DFT results

Calculations on a-Si$_{0.51}$B$_{0.49}$O$_{1.149}$N$_{0.404}$ with r²SCAN+rVV10 (remark: a learned potential made the glass) yield an electronic dielectric constant of 2.44 and a static dielectric constant of 4.12. With r²SCAN+rVV10, we obtain for amorphous Si63Al27B10 oxide (remark: a learned potential made the glass) an electronic dielectric constant of 2.26 and a static dielectric constant of 4.59. Calculations on amorphous 40ZrO$_{2}$-28.6HfO$_{2}$-14.3La$_{2}$O$_{3}$-17.1TiO$_{2}$ (mol%) with r²SCAN+rVV10 (remark: a learned potential made the glass) yield an electronic dielectric constant of 4.48 and a static dielectric constant of 24.1. Calculations on a-Si$_{0.68}$Ca$_{0.25}$Zr$_{0.07}$O$_{1.622}$N$_{0.085}$ with r²SCAN+rVV10 (remark: a learned potential made the glass) yield an electronic dielectric constant of 2.64 and a static dielectric constant of 7.64. Calculations on a-Ge$_{15}$In$_{13}$Se$_{72}$ with r²SCAN+rVV10 (remark: a learned potential made the glass) yield an electronic dielectric constant of 7.10 and a static dielectric constant of 12.9. Calculations on amorphous 90SiO$_{2}$-10CaO (mol%) with r²SCAN+rVV10 (remark: a learned potential made the glass; the cells have voids) yield an electronic dielectric constant of 2.22 and a static dielectric constant of 4.57. Calculations on amorphous 69.5In$_{2}$O$_{3}$·30.5WO$_{3}$ with r²SCAN+rVV10 (remark: a learned potential made the glass) yield an electronic dielectric constant of 4.50 and a static dielectric constant of 18.5. Calculations on amorphous Zn61In33W6 oxide with r²SCAN+rVV10 (remark: a learned potential made the glass) yield an electronic dielectric constant of 4.37 and a static dielectric constant of 15.4. Calculations on amorphous 84.4SnO$_{2}$·15.6In$_{2}$O$_{3}$ with r²SCAN+rVV10 (remark: a learned potential made the glass) yield an electronic dielectric constant of 4.40 and a static dielectric constant of 16.9. With r²SCAN+rVV10, we obtain for a-Sb$_{40}$Se$_{52}$Te$_{8}$ (remark: a learned potential made the glass) an electronic dielectric constant of 11.5 and a static dielectric constant of 31.1. With r²SCAN+rVV10, we obtain for a-Si$_{0.77}$Y$_{0.23}$O$_{0.809}$N$_{0.717}$ (remark: a learned potential made the glass) an electronic dielectric constant of 3.53 and a static dielectric constant of 9.78. Calculations on amorphous 29.5La$_{2}$O$_{3}$-48.5HfO$_{2}$-22Al$_{2}$O$_{3}$ (mol%) with r²SCAN+rVV10 (remark: a learned potential made the glass) yield an electronic dielectric constant of 3.89 and a static dielectric constant of 18.8. With r²SCAN+rVV10, we obtain for a-Si$_{0.67}$Zr$_{0.17}$Al$_{0.09}$Mg$_{0.07}$O$_{1.191}$N$_{0.463}$ (remark: a learned potential made the glass) an electronic dielectric constant of 3.26 and a static dielectric constant of 8.51. Calculations on a-Hf$_{0.73}$Si$_{0.27}$O$_{0.839}$N$_{0.774}$ with r²SCAN+rVV10 (remark: a learned potential made the glass) yield an electronic dielectric constant of 5.21 and a static dielectric constant of 20.5. Calculations on a-Si$_{24}$Ag$_{20}$S$_{56}$ with r²SCAN+rVV10 (remark: a learned potential made the glass) yield an electronic dielectric constant of 5.61 and a static dielectric constant of 9.37. Calculations on amorphous 88.7Ta$_{2}$O$_{5}$-11.3HfO$_{2}$ (mol%) with r²SCAN+rVV10 (remark: a learned potential made the glass) yield an electronic dielectric constant of 4.28 and a static dielectric constant of 19.1. Calculations on a-Ge$_{24}$Sb$_{15}$Se$_{40}$Te$_{21}$ with r²SCAN+rVV10 (remark: a learned potential made the glass) yield an electronic dielectric constant of 11.0 and a static dielectric constant of 21.0. Calculations on a-Si$_{0.38}$Ca$_{0.35}$B$_{0.27}$O$_{1.121}$N$_{0.263}$ with r²SCAN+rVV10 (remark: a learned potential made the glass) yield an electronic dielectric constant of 2.85 and a static dielectric constant of 8.41. With r²SCAN+rVV10, we obtain for non-crystalline La–Al–O–N (21.9 at.% La, 20.2 at.% Al, 47.5 at.% O and 10.4 at.% N) (remark: a learned potential made the glass) an electronic dielectric constant of 3.96 and a static dielectric constant of 18.5. With r²SCAN+rVV10, we obtain for amorphous Si58Ca42 oxynitride with 18% N (remark: a learned potential made the glass) an electronic dielectric constant of 2.90 and a static dielectric constant of 8.99. Calculations on amorphous 72.2TiO$_{2}$-15.5SiO$_{2}$-9.3GeO$_{2}$-3.1La$_{2}$O$_{3}$ (mol%) with r²SCAN+rVV10 (remark: a learned potential made the glass) yield an electronic dielectric constant of 4.51 and a static dielectric constant of 21.0. With r²SCAN+rVV10, we obtain for amorphous Si20Ge14Se50S16 (remark: a learned potential made the glass) an electronic dielectric constant of 4.86 and a static dielectric constant of 6.86. Calculations on amorphous 29ZrO$_{2}$-28TiO$_{2}$-23SrO-20SiO$_{2}$ (mol%) with r²SCAN+rVV10 (remark: a learned potential made the glass) yield an electronic dielectric constant of 3.79 and a static dielectric constant of 15.6. Calculations on amorphous Al69La31 oxide with r²SCAN+rVV10 (remark: a learned potential made the glass) yield an electronic dielectric constant of 3.26 and a static dielectric constant of 13.6. Calculations on amorphous 68.4ZnO-18.7WO$_{3}$-9.3MgO-3.6Ga$_{2}$O$_{3}$ (mol%) with r²SCAN+rVV10 (remark: a learned potential made the glass) yield an electronic dielectric constant of 3.86 and a static dielectric constant of 13.1. Calculations on amorphous Al40Hf31Nb29 oxide with r²SCAN+rVV10 (remark: a learned potential made the glass) yield an electronic dielectric constant of 3.92 and a static dielectric constant of 15.8. With r²SCAN+rVV10, we obtain for amorphous 69SiO$_{2}$-31CaO (mol%) (remark: a learned potential made the glass) an electronic dielectric constant of 2.42 and a static dielectric constant of 6.22. With r²SCAN+rVV10, we obtain for amorphous 14.8Ga$_{2}$O$_{3}$-14.2La$_{2}$O$_{3}$-71TeO$_{2}$ (mol%) (remark: a learned potential made the glass) an electronic dielectric constant of 4.07 and a static dielectric constant of 18.0. Calculations on amorphous Al43Si38Zr10B9 oxynitride with 16% N with r²SCAN+rVV10 (remark: a learned potential made the glass) yield an electronic dielectric constant of 2.95 and a static dielectric constant of 8.09. Calculations on a-As$_{39}$Se$_{42}$S$_{19}$ with r²SCAN+rVV10 (remark: a learned potential made the glass) yield an electronic dielectric constant of 7.59 and a static dielectric constant of 10.7. With r²SCAN+rVV10, we obtain for amorphous 28.2Bi$_{2}$O$_{3}$-71.8TeO$_{2}$ (mol%) (remark: a learned potential made the glass) an electronic dielectric constant of 4.81 and a static dielectric constant of 27.2. With r²SCAN+rVV10, we obtain for a-Ge$_{34}$Te$_{53}$Se$_{13}$ (remark: a learned potential made the glass) an electronic dielectric constant of 15.7 and a static dielectric constant of 27.0.